First-principles data

Within revTPSS, a substitutional Ga impurity at the Zn site in gahnite (Al2O4Zn) (25% Ga) (remark: doubtful) is found to have a total magnetic moment per cell of 0.206 μ_B and a maximum spin magnetic moment on a single atom of 0.064 μ_B.